DFT results

HSE06 run on potassium hexatitanate in C2/m finished: formation energy per atom = -3.0 eV atom⁻¹
strained cells' levels (r2SCAN, without spin-orbit coupling) run on lithium hexachloroniobate in R-3, temperature: 900, bands: hse06, carriers: holes, doping: 19 finished: deformation potential constant for holes = 0.7 eV
r2SCAN+rVV10 run on BiF4 in I4/mmm finished: energy width ΔE of the transparent range above the lowest plasmon resonance = 1.43 eV, width of the photon-energy interval showing hyperbolic behaviour = 1.69 eV, C* = 46, lightness in CIE L*a*b* colour space = 40, red–green coordinate a* = 43, b* (yellowness/blueness) = 17
r2SCAN run on CaMg4GeSi2 in P4/mmm finished: calculated density = 2.57 g/cm³, energy relative to competing phases = 26 meV atom⁻¹, cohesive energy per atom = 3.11 eV atom⁻¹, D(EF) = 0.17 per eV per atom